{"formula": "NbRu3Si2", "sg": "P4/mmm", "xc": "PBEsol", "volume [Å3/atom]": 13.3}
{"formula": "W2IrNi", "sg": "Pmm2", "case": "[100] axis strained uniaxially by +1.5%", "xc": "HSE12s", "calculated band-gap energy [eV]": 0.00}
{"formula": "K3TeF", "sg": "Pm-3m", "xc": "AM05", "volume [Å3/atom]": 29.2}
{"formula": "YRhAu2", "sg": "P4/mmm", "xc": "PBEsol", "volume [Å3/atom]": 17.6}
{"formula": "CoPdCu2N", "sg": "P4/mmm", "xc": "HSEsol", "net magnetic moment μ [μB/atom]": 0.40}
{"formula": "BaSeBr", "sg": "Immm", "case": "[010] axis strained uniaxially by -1.5%", "xc": "PBEsol", "elastic strain energy [meV atom⁻¹]": 0.479, "σ_uniaxial (tensile > 0) [GPa]": -0.292}
{"formula": "MgTiRhTl", "sg": "F-43m", "xc": "PET-OMAD-S (machine-learned potential)", "bulk modulus K [GPa]": 124}
{"formula": "Ti3Ir2NiAl3", "sg": "P-62m", "xc": "PBEsol", "bulk modulus K [GPa]": 183}
{"formula": "Ta2Se5", "sg": "Cmmm", "xc": "HSE06", "mean density of states in a window of roughly ±0.2 eV centred on EF [states/eV per atom]": 0.489}
{"formula": "Mo2Cr3Fe", "sg": "R-3m", "case": "[11-20] axis strained uniaxially by +1.5%", "xc": "r²SCAN", "remark": "without LO-TO splitting", "highest phonon wavenumber at q = 0 (without LO–TO splitting) [cm-1]": 374}
{"formula": "BaScIn2", "sg": "P4/mmm", "xc": "HSE06", "formation energy [eV/atom]": -0.46}
{"formula": "InCdGaF6", "sg": "P312", "case": "+1.2% biaxial strain in the (0001) plane", "xc": "PBEsol", "remark": "without LO-TO splitting", "highest phonon wavenumber at q = 0 (without LO–TO splitting) [cm-1]": 479}